Computed values

Formula	Case	Method	Remark	Result
In-Ga-O in the amorphous phase (In:Ga at. ratio 1:2)	O atom (bonded to 1 In and 3 Ga; to 1 In and 2 Ga without the defect; 2.65 Å from the defect) at an O vacancy (charge +2; the missing O was bonded to 3 Ga; nearest metals Ga at 1.8 Å, Ga at 2.1 Å, Ga at 2.8 Å, In at 3.1 Å and Ga at 3.5 Å)	HSE06 on r²SCAN geometries	such values missed their lab check; a learned potential made the glass; the sign means little, as η is near 1	¹⁷O quadrupole coupling constant (C_Q) 1.95 MHz
a-InGaZnO (In:Ga:Zn = 3:2:1)	O atom (bonded to 1 In, 1 Ga and 1 Zn; 3.66 Å from the defect) at an O vacancy holding one H (charge -1; as H on metal; the missing O was bonded to 3 In; nearest metals In at 1.9 Å, In at 2.0 Å, In at 2.4 Å, In at 3.0 Å and Ga at 3.5 Å)	LAK on r²SCAN geometries	such values missed their lab check; a learned potential made the glass; metals trap two of the electrons, and in HSE06 such forms are almost never as stable as charge +1	¹⁷O quadrupole coupling constant (C_Q) 5.55 MHz
Ga-Zn-O in the amorphous phase (Ga:Zn at. ratio 2:1)	O atom (bonded to 3 Ga; 3.05 Å from the defect) at an O vacancy holding one H (charge +1; as H on metal; the missing O was bonded to 3 Ga; nearest metals Ga at 1.8 Å, Ga at 1.9 Å, Ga at 2.8 Å, Ga at 3.5 Å and Ga at 3.7 Å)	LAK on r²SCAN geometries	such values missed their lab check; a learned potential made the glass; includes a lasting rearrangement of the glass; the sign means little, as η is near 1	¹⁷O quadrupole coupling constant (C_Q) 4.87 MHz
amorphous In-Ga-Zn oxide (In:Ga:Zn = 2:3:1)	O atom (bonded to 2 Ga and 1 Zn; 3.59 Å from the defect) at interstitial H (charge -1; as a hydroxyl; nearest metals In at 2.3 Å, Ga at 2.5 Å, Ga at 2.6 Å, Ga at 2.7 Å and Zn at 3.0 Å)	r2SCAN meta-GGA	such values missed their lab check; a learned potential made the glass; metals trap two of the electrons, and in HSE06 such forms are almost never as stable as charge +1; includes a lasting rearrangement of the glass	¹⁷O quadrupole coupling constant (C_Q) 6.79 MHz; quadrupole asymmetry parameter η 0.37
In-Zn-O in the amorphous phase (In:Zn at. ratio 2:1)	O atom (bonded to 2 In and 2 Zn; 3.57 Å from the defect) at an O vacancy holding one H (charge -1; as H on metal; the missing O was bonded to 3 In; nearest metals In at 1.8 Å, In at 2.1 Å, In at 2.7 Å, In at 3.5 Å and In at 3.6 Å)	r2SCAN meta-GGA	such values missed their lab check; a learned potential made the glass; it may ionize in a larger cell; metals trap two of the electrons, and in HSE06 such forms are almost never as stable as charge +1; the sign means little, as η is near 1	¹⁷O quadrupole coupling constant (C_Q) -3.51 MHz; quadrupole asymmetry parameter η 0.96
amorphous In-Zn oxide (In:Zn = 1:5)	O atom (bonded to 4 Zn; 3.16 Å from the defect) at an O vacancy (charge 0; the missing O was bonded to 4 Zn; nearest metals Zn at 1.6 Å, Zn at 1.7 Å, Zn at 1.8 Å, Zn at 2.0 Å and Zn at 3.4 Å)	r2SCAN meta-GGA	such values missed their lab check; a learned potential made the glass	¹⁷O quadrupole coupling constant (C_Q) 1.64 MHz; quadrupole asymmetry parameter η 0.38
Ga-Zn-O in the amorphous phase (Ga:Zn at. ratio 1:1)	O atom (bonded to 1 Ga and 3 Zn; 3.54 Å from the defect) at interstitial H (charge +1; as a hydroxyl; nearest metals Zn at 2.3 Å, Ga at 2.3 Å, Zn at 2.4 Å, Ga at 2.6 Å and Ga at 2.6 Å)	HSE06 on r²SCAN geometries	such values missed their lab check; a learned potential made the glass	¹⁷O quadrupole coupling constant (C_Q) 3.01 MHz
amorphous In-Ga-Zn oxide (In:Ga:Zn = 5:1:6)	O atom (bonded to 1 In and 3 Zn; 2.92 Å from the defect) at an O vacancy with one H 2.6 Å away (charge -1; as H on metal; the missing O was bonded to 2 In and 2 Zn; the metals nearest to the vacant site are In at 1.6 Å, In at 1.9 Å, Zn at 2.6 Å, Zn at 2.7 Å and Zn at 2.9 Å)	LAK on r²SCAN geometries	such values missed their lab check; a learned potential made the glass; it may ionize in a larger cell; metals trap two of the electrons, and in HSE06 such forms are almost never as stable as charge +1	¹⁷O quadrupole coupling constant (C_Q) -1.67 MHz
Ga-Zn-O in the amorphous phase (Ga:Zn at. ratio 1:2)	O atom (bonded to 1 Ga and 2 Zn at 1.84 to 1.94 Å) (the higher in coupling of 2 such), undefected host, quenched structure no. 5	LAK on r²SCAN geometries	such values missed their lab check; a learned potential made the glass	¹⁷O quadrupole coupling constant (C_Q) 5.09 MHz
In-Zn-O in the amorphous phase (In:Zn at. ratio 1:2)	O atom (bonded to 2 In and 2 Zn; 3.94 Å from the defect) (the lower in coupling of 2 such) at an O vacancy holding two H (charge +2; as one H on metal and a hydroxyl; the missing O was bonded to 2 In and 2 Zn; nearest metals In at 2.1 Å, Zn at 2.1 Å, Zn at 2.4 Å, In at 2.8 Å and Zn at 3.0 Å)	HSE06 on r²SCAN geometries	such values missed their lab check; a learned potential made the glass	¹⁷O quadrupole coupling constant (C_Q) -2.41 MHz
a-Ga2O3	O atom (bonded to 3 Ga; 3.46 Å from the defect) (the higher in coupling of 2 such) at an O vacancy (charge +2; the missing O was bonded to 3 Ga; nearest metals Ga at 1.6 Å, Ga at 2.0 Å, Ga at 2.1 Å, Ga at 3.6 Å and Ga at 3.6 Å)	LAK on r²SCAN geometries	such values missed their lab check; a learned potential made the glass; includes a lasting rearrangement of the glass	¹⁷O quadrupole coupling constant (C_Q) 5.99 MHz
amorphous In-Ga oxide (In:Ga = 2:1)	O atom (bonded to 3 In and 1 Ga; 3.14 Å from the defect) at interstitial H (charge +1; as a hydroxyl; nearest metals In at 2.4 Å, In at 2.4 Å, In at 2.7 Å, Ga at 2.7 Å and Ga at 2.9 Å)	HSE06 on r²SCAN geometries	such values missed their lab check; a learned potential made the glass	¹⁷O quadrupole coupling constant (C_Q) -2.02 MHz
In-Ga-O in the amorphous phase (In:Ga at. ratio 1:5)	O atom (bonded to 1 In and 2 Ga; 3.61 Å from the defect) at an O vacancy with two H 3.9 and 4.1 Å away (charge 0; as two H on metals; the missing O was bonded to 3 Ga; the metals nearest to the vacant site are Ga at 2.1 Å, Ga at 2.1 Å, Ga at 2.8 Å, Ga at 2.9 Å and Ga at 2.9 Å)	HSE06 on r²SCAN geometries	such values missed their lab check; a learned potential made the glass; includes a lasting rearrangement of the glass	¹⁷O quadrupole coupling constant (C_Q) 4.94 MHz
In-Ga-O in the amorphous phase (In:Ga at. ratio 3:1)	O atom (bonded to 3 In at 2.10 to 2.16 Å), undefected host, quenched structure no. 6	r²SCAN with semicore states	such values missed their lab check; a learned potential made the glass	¹⁷O quadrupole coupling constant (C_Q) 3.95 MHz
In-Zn-O in the amorphous phase (In:Zn at. ratio 1:3)	O atom (bonded to 1 In and 3 Zn; 3.21 Å from the defect) at interstitial H (charge -1; as a hydroxyl; nearest metals Zn at 2.3 Å, Zn at 2.5 Å, Zn at 2.7 Å, In at 2.7 Å and In at 2.7 Å)	LAK on r²SCAN geometries	such values missed their lab check; a learned potential made the glass; it may ionize in a larger cell; metals trap two of the electrons, and in HSE06 such forms are almost never as stable as charge +1	¹⁷O quadrupole coupling constant (C_Q) -2.82 MHz
amorphous In-Ga-Zn oxide (In:Ga:Zn = 3:1:1)	O atom (bonded to 2 In and 2 Zn; 3.53 Å from the defect) at interstitial H (charge -1; as H on metal; nearest metals In at 1.7 Å, Ga at 2.4 Å, Ga at 2.9 Å, In at 2.9 Å and In at 3.2 Å)	LAK on r²SCAN geometries	such values missed their lab check; a learned potential made the glass; usually not the lowest form at this charge	¹⁷O quadrupole coupling constant (C_Q) 3.22 MHz